Simulation summary

| formula | system | theory | remark | result |
|---|---|---|---|---|
| Ir(111) slab with a p(2×2) array of O adatoms in threefold fcc positions (¼ monolayer) | Cl atom (in ClSn; bonded to Sn) of reacted SnCl4 (split into ClSn (on Ir) and 3 × Cl (on Ir)), 0.98 nm⁻² coverage | r2SCAN+rVV10 | other products may be lower | chlorine–tin bond length 2.31 angstrom; vertical distance above the highest heavy atom of the adsorbate-free surface 3.3 angstrom |
| zircon-type HfSiO4 | complex formed by a F-on-O substitution and an Al-on-Si substitution, charge -1, spin 1/2, about Cs symmetry, nucleus: Hf with 7 O at 2.14 to 2.32 Å and 1 F at 2.23 Å, with the most spin | PBEsol on HSE06 geometries | this charge is never the stable one | Voronoi spin population of the atom 0.448 electrons |
| zincblende Ge0.5Si0.5 | Pd-on-Si substitution | r2SCAN with HSE06 band edges | - | highest stable charge q 1 e |
| bare Mo(110) | loss peak (mostly the umbrella of CH3 bonded to Mo and Si) in the infrared difference spectrum (after less before, reacting groups only, field normal to the surface, 20 cm-1 line width) of the step F* + SiMe3* → SiMe3F (earlier: SiMe3F dissociates at its bond to F), 1.1 nm² cell | r2SCAN+rVV10 | not checked against measurements; the product may have lower forms | loss of infrared intensity per cell, expressed as that of a single line of equal height 2.4 km/mol |